First-principles data

trigonal ZrMoSi₂C₄ (P3m1, trigonal), ordered P3m1 structure with 30% unlike-atom pairs by PBEsol → energy difference ΔE with respect to the P3m1 arrangement having 40% dissimilar-atom pairs -48.44 meV atom⁻¹
In4NP2Sb (P3m1), P3m1 order with 10% unlike pairs by HSE06 (remark: doubtful: it includes the strain energy of another functional's geometry) → energy difference ΔE with respect to the P3m1 arrangement having 40% dissimilar-atom pairs -12.27 meV atom⁻¹
trigonal Ga₄N₂PAs (P3m1, trigonal), ordered P3m1 structure with 30% unlike-atom pairs by PET-OMat-S (machine-learned potential) → energy difference ΔE with respect to the P3m1 arrangement having 40% dissimilar-atom pairs -9.258 meV atom⁻¹